DFT results

Task: estimate the DFT-PBE result for NiCo3Si4 (space group No. 146) (+3% uniaxial strain along [1-100]).
Answer: density of states within about 0.2 eV of the Fermi level 0.405 states/eV per atom, energy relative to the unstrained cell 7.926 meV/atom and uniaxial stress, positive in tension 7.569 GPa

Task: estimate the DFT-PBEsol result for Cd2AsI (space group P-6m2) (at 2 GPa).
Answer: density of states within about 0.2 eV of the Fermi level 0.250 states/eV per atom and mean Fermi velocity 5.453 10⁵ m/s

Q: What does DFT (LDA) give for Ti3HfC3N (space group No. 160) (-0.5% biaxial strain in the (0001) plane)?
A: The density of states within about 0.2 eV of the Fermi level is 0.180 states/eV per atom.

Q: What does DFT (LDA) give for Sn2CGe (space group R3m) (+2.25% biaxial strain in the (0001) plane)?
A: The density of states within about 0.2 eV of the Fermi level is 0.169 states/eV per atom, the mean Fermi velocity is 4.204 10⁵ m/s, the energy relative to the unstrained cell is 9.158 meV/atom and the mean in-plane stress, positive in tension is 3.125 GPa.

Task: estimate the DFT-PBEsol result for Al3Co (space group No. 123).
Answer: density of states within about 0.2 eV of the Fermi level 0.377 states/eV per atom and mean Fermi velocity 4.933 10⁵ m/s

Experiment gives Ni3Fe (Cu3Au type, Pm-3m) an ordered moment of 2.97 μB (for Fe, ordered, neutron diffraction).
Q: What does DFT-PBEsol give for Ni3Fe (space group No. 65)?
A: The density of states within about 0.2 eV of the Fermi level is 1.058 states/eV per atom, the spin polarisation near the Fermi level is -69.20 % and the largest spin moment on one atom is 2.632 μB.

Q: What does DFT-PBE give for WMoCo2Al4 (space group Pmm2) (remark: not the ground state)?
A: The density of states within about 0.2 eV of the Fermi level is 0.797 states/eV per atom, the spin polarisation near the Fermi level is 6.34 % and the largest spin moment on one atom is 0.991 μB.

Task: estimate the DFT (LDA) result for Ga3NPAs (space group P3m1).
Answer: density of states within about 0.2 eV of the Fermi level 0.086 states/eV per atom

Q: What does PBE+D3(BJ) give for TiSSe (space group No. 156)?
A: The density of states within about 0.2 eV of the Fermi level is 0.252 states/eV per atom, the mean Fermi velocity is 3.672 10⁵ m/s, the shear modulus (Hill average) is 30.82 GPa, the Young's modulus (Hill average) is 74.33 GPa, the elastic constant C11 is 125.3 GPa and the elastic constant C12 is 26.51 GPa.

Q: What does DFT-PBE give for Sn2Si3CGe4 (space group No. 160) (+3% biaxial strain in the (0001) plane, other dimensions held)?
A: The density of states within about 0.2 eV of the Fermi level is 0.089 states/eV per atom, the energy relative to the unstrained cell is 19.75 meV/atom and the mean in-plane stress, positive in tension is 4.478 GPa.

Q: What does DFT-PBEsol give for KCuNbN2 (space group P-4m2) (+1.6% biaxial strain in the (100) plane, other dimensions held)?
A: The density of states within about 0.2 eV of the Fermi level is 0.559 states/eV per atom, the energy relative to the unstrained cell is 3.553 meV/atom and the mean in-plane stress, positive in tension is 2.143 GPa.

Task: estimate the LAK result for PbSi3C2Ge2 (space group No. 35) (-3% uniaxial strain along [001]).
Answer: density of states within about 0.2 eV of the Fermi level 0.253 states/eV per atom

Task: estimate the rVV10 result for Ni2CoPtB2 (space group No. 42).
Answer: density of states within about 0.2 eV of the Fermi level 0.660 states/eV per atom, spin polarisation near the Fermi level -10.63 % and largest spin moment on one atom 0.900 μB

Task: estimate the DFT-PBEsol result for HCoSe2 (space group No. 63) (at 10 GPa).
Answer: density of states within about 0.2 eV of the Fermi level 0.425 states/eV per atom

Q: What does DFT-PBE give for La3Ag3Si2Ge (space group P-6) (+0.5% biaxial strain in the (0001) plane) (remark: doubtful)?
A: The density of states within about 0.2 eV of the Fermi level is 0.163 states/eV per atom.

Q: What does DFT (LDA) give for MoZrC2 (space group No. 123) (-1.5% biaxial strain in the (001) plane)?
A: The density of states within about 0.2 eV of the Fermi level is 0.424 states/eV per atom and the mean Fermi velocity is 6.218 10⁵ m/s.

Q: What does DFT (LDA) give for ScB3N4 (space group No. 25)?
A: The density of states within about 0.2 eV of the Fermi level is 0.183 states/eV per atom.

Q: What does DFT-PBEsol give for AlNb3C2N2 (space group No. 8)?
A: The density of states within about 0.2 eV of the Fermi level is 0.391 states/eV per atom.

Task: estimate the WC result for Hf3CeSi4 (space group No. 6) (remark: doubtful).
Answer: density of states within about 0.2 eV of the Fermi level 0.665 states/eV per atom

Q: What does DFT (r2SCAN) give for Ni4Sn3Si (space group Pm) (+3% biaxial strain in the (010) plane, other dimensions held)?
A: The density of states within about 0.2 eV of the Fermi level is 0.333 states/eV per atom, the energy relative to the unstrained cell is 19.26 meV/atom and the mean in-plane stress, positive in tension is 6.021 GPa.

Task: estimate the TPSS result for MoHfS4 (space group No. 187) (remark: doubtful).
Answer: density of states within about 0.2 eV of the Fermi level 0.140 states/eV per atom

Q: What does DFT-PBEsol give for SnCdCu2O4 (space group No. 164) (+1% biaxial strain in the (10-10) plane, other dimensions held) (remark: doubtful)?
A: The density of states within about 0.2 eV of the Fermi level is 0.437 states/eV per atom.

Q: What does DFT (LDA) give for ordered ZrS1.5Te0.5 (space group No. 156)?
A: The density of states within about 0.2 eV of the Fermi level is 0.448 states/eV per atom.

Q: What does DFT-PBEsol give for PtIr (space group No. 166)?
A: The density of states within about 0.2 eV of the Fermi level is 1.316 states/eV per atom and the mean Fermi velocity is 4.888 10⁵ m/s.